C6H18N8O6S2 (P-1) was studied in r2SCAN+rVV10 shifted to the HSE06 gap, where its refractive index for 589 nm light polarised at an angle of 26° to the a-axis equals 1.58, its real part of the refractive index at 589 nm with the electric field 26° off the b axis equals 1.80 and its RI at 589 nm (40° from the c axis) equals 1.93. Within r2SCAN+rVV10, Ca<sub>3</sub>Ni (Cmcm, No. 63) is found to have a K<sub>0</sub> of 26 GPa. KTlPu<sub>2</sub>Br<sub>8</sub> (P2/m, No. 10) was studied in r2SCAN+rVV10 shifted to the HSE06 gap, where its threshold energy for direct absorption of 1 per micrometer equals 4.27 eV, its calculated energy difference ΔE (absorption onset minus band gap) equals 1.14 eV, its threshold energy for direct absorption of 10 per micrometer equals 5.58 eV, its 589 nm absorption coefficient due to k-conserving transitions equals 0.00 per μm and its maximum theoretical PV efficiency for a 0.5-micrometer-thick absorber (direct absorption only) equals 0.5 %. LaAg<sub>3</sub>Ga (Cm, No. 8) was studied in DFT-r2SCAN, where its 5d orbital population per La atom (occupied states) equals 2.2, its occupied La 5d band centre relative to E<sub>F</sub> equals -2.30 eV, its 4f orbital population per La atom (occupied states) equals 0.1, its occupied La 4f band centre relative to E<sub>F</sub> equals -2.00 eV, its 4d orbital population per Ag atom (occupied states) equals 9.8 and its occupied Ag 4d band centre relative to E<sub>F</sub> equals -5.07 eV.